DFT results

LaV2OF5 (space group P4/mmm) was studied in r²SCAN+U, where its maximum altermagnetic spin splitting equals 0.80 eV, its mean altermagnetic spin-splitting energy ⟨ΔE⟩ equals 0.299 eV and its E(lowest non-altermagnetic order) − E(lowest altermagnetic order) equals 0.0 meV per magnetic atom.

Within r²SCAN+rVV10, CuFeO(PO4) (space group C2/c) is found to have a maximum altermagnetic spin splitting of 0.31 eV, a mean altermagnetic spin-splitting energy ⟨ΔE⟩ of 0.070 eV and an E(lowest non-altermagnetic order) − E(lowest altermagnetic order) of 17.9 meV per magnetic atom.

Within r²SCAN+U, V2OBr2 (space group I4/mmm) is found to have a maximum altermagnetic spin splitting of 1.40 eV, a mean altermagnetic spin-splitting energy ⟨ΔE⟩ of 0.516 eV and an E(lowest non-altermagnetic order) − E(lowest altermagnetic order) of 0.4 meV per magnetic atom.

CsAg₂F₅ (space group #15) was studied in r2SCAN, where its maximum altermagnetic spin splitting equals 0.24 eV, its mean altermagnetic spin-splitting energy ⟨ΔE⟩ equals 0.038 eV and its E(lowest non-altermagnetic order) − E(lowest altermagnetic order) equals 11.0 meV per magnetic atom.